Simulation summary

According to r2SCAN, interstitial Ni in 4H-SiC [P63mc] has a distance from the Ni atom to its nearest neighbour, C (charge +2) of 2.08 Å and a distance from the Ni atom to its nearest neighbour, C (charge +1) of 1.94 Å.

According to r2SCAN, substitutional P on Cu sites at the (101)[010] symmetric tilt grain boundary of θ-phase CuAl$_{2}$ (most stable site, one solute atom per 0.92 nm²) (remark: a lower structure of the clean boundary exists) has a shortest P-Al distance from the solute of 2.33 Å, a shortest P-Cu distance from the solute of 2.63 Å, a Bader charge of the P solute of -2.34 e and a Voronoi volume of the P solute of 15.3 Å³.

According to r2SCAN-D4//ωB97X-D3(BJ), the gas-phase dissociative electron attachment e⁻ + MoFCl2 → MoCl2 + F⁻ (remark: not checked against measurements) has a thermochemical threshold energy at 0 K of 2.01 eV.

At the r2SCAN+rVV10 level, the etch reaction Cu(s) + 2 Hhfac(g) → Cu(hfac)2(g) + H2(g) of bulk Cu [Fm-3m] shows an overall reaction energy per atom removed of 0.80 eV.

According to PBEsol at r2SCAN's lattice, the Hf$_{\mathrm{Si}}$-O$_{\mathrm{i}}$ associate in quartz (SiO$_{2}$) [P3$_{2}$21] (charge -1, C1 symmetry, atom: the defect's O, with 1 Si, 1 Hf and 1 O as neighbours) has a single-atom (Einstein) wavenumber (stiffest axis, with all other atoms held) of 554 cm-1.

According to PW6B95-D3(BJ)//ωB97X-D3(BJ), the gas-phase MoOCl$_{4}$···AlH$_{3}$ adduct formed prior to ligand exchange to MoH(O)Cl$_{3}$ and AlH$_{2}$Cl (singlet) (remark: not checked against measurements) has an enthalpy at 298 K relative to the separated reactants of -79.5 kJ/mol.

According to ωB97M-V//r2SCAN+rVV10, 1,3-dimethylimidazol-2-ylidene adsorbed on bare α-MoO3(010) (coverage 0.77 per nm², intact) has an adsorption energy (negative if bound) of -2.47 eV.

At the ωB97M-V/SMD//B3LYP-D4 level, the third intermediate in the aqueous cleavage of the Ge-Ge bond of Ge(GeH3)F2-GeH3 (a cluster model of germanium) by F⁻ (3 further explicit waters, etchant at 1 mol/L, associative path; at this point: with the bond broken and a new group on the center) shows an intrinsic atomic orbital charge on the central Ge of 1.45 e, an intrinsic atomic orbital charge on the leaving Ge of -0.37 e and a Ge-O Wiberg bond order (new bond) of 0.38.

At the rev-vdW-DF2 with spin-orbit coupling level, a 5-layer stack of MoS2 in AbA CaC BcB CbC BaB stacking (sites lettered from the bottom, anions in capitals) (remark: not checked against measurements) shows a conduction band minimum relative to the vacuum above (at 0.53 of the way from Γ to K) of -4.638 eV, a share of the conduction band minimum on layer 1 from the bottom of 4 %, a share of the conduction band minimum on layer 2 from the bottom of 18 %, a share of the conduction band minimum on layer 3 from the bottom of 44 %, a share of the conduction band minimum on layer 4 from the bottom of 28 % and a share of the conduction band minimum on layer 5 from the bottom of 6 %.

At the LC-ωPBE-D3(BJ)/SMD//B3LYP-D4 level, the SiH(OH)-Si + OH⁻ reaction in water (Si–Si cleavage, (100)-like edge of the H-capped Si10 cage) (3 further explicit waters, etchant at 1 mol/L, an alternative to the lowest path found, direct path with no adduct) (remark: this method missed its lab check) shows a Gibbs energy barrier at 25 °C (largest rise from the reactants or any minimum reached first) of 68.0 kJ/mol.

According to LDA, rutile TiO2 with 1 Al for Ti and 1 Ta for Ti in 8 formula units (lowest arrangement found, (110) film clamped to the lattice of SnO2, space group Cm, the ideal rutile cell's axes a ≤ b) (remark: the same calculation in r2SCAN+rVV10 missed its lab check; functionals give different space groups; for one orientation of the dopants; the cell is polar, so this may be a frozen ferroelectric's response; r2SCAN+rVV10 missed a lab check of how strain shifts anatase's soft mode; undoped rutile TiO2 comes out much too soft) has a soft-mode frequency along a of 49 cm-1, a soft-mode frequency along b of 49 cm-1, a soft-mode frequency along c of 132 cm-1, a soft-mode share of the ionic permittivity along a of 0.15, a soft-mode share of the ionic permittivity along b of 0.15 and a soft-mode share of the ionic permittivity along c of 0.45.

According to r2SCAN-D4//ωB97X-D3(BJ), gaseous NCl (name: nitrogen monochloride) (remark: not checked against measurements; the ion is at best metastable) has an adiabatic electron affinity of 0.55 eV and an anion vertical detachment energy of 0.70 eV.